Computed values

1. Au$_{7}$Rb$_{4}$Sn$_{2}$ [R$\bar{3}$m], uniaxially strained by +0.75% along [0001]: r2SCAN lattice constant a 6.839 Å, lattice constant c 29.41 Å, density 8.188 g/cm³, mean distance to the nearest neighbour 2.944 Å, shortest distance from Rb to its first shell of neighbours 3.629 Å, longest distance from Rb to its first shell of neighbours 4.460 Å [experimental value: unstrained Au7Rb4Sn2 (R-3m): a = 6.801, c = 29.09 Å (single crystal, single-crystal X-ray diffraction)]
2. Mg2Co5NiB2 [P4/mbm]: PBE lattice constant a 8.779 Å, lattice constant c 2.761 Å